Simulation summary

Task: estimate the SevenNet-l3i5 (machine-learned potential) result for tetragonal Au4 B1 P1 in P4/mmm.
Answer: lowest ω_opt(Γ) (< 0 if imaginary) -91.38 1/cm

Task: estimate the DFT-PBEsol result for tetragonal Ti-Co-Pt compound TiCo₂Pt in P4/mmm ((001) biaxial strain, ε = -2.25%) (remark: doubtful: the cells may be in different spin or electronic states, so their differences needn't come from the stated change).
Answer: lowest ω_opt(Γ) (< 0 if imaginary) 161.0 1/cm

Task: estimate the DFT-PBEsol result for orthorhombic Ge4 Si1 Sn5 in Imm2 (under 4 GPa).
Answer: lowest ω_opt(Γ) (< 0 if imaginary) 23.43 1/cm

Q: What does DFT-PBEsol give for tetragonal Cu2 Ge1 Mg1 Te4 in I4̄2m ((001) biaxial strain, ε = +4.5%)?
A: The lowest ω_opt(Γ) (< 0 if imaginary) is 43.14 1/cm.